DFT results

Crystal & Space group & Case & Functional & γ$_{surf}$ [J m-2] \\
\hline
(1 1 0) tin disulfide surface & I$\bar{4}$2d & 10.9 Å thin film & PBE & 0.49 \\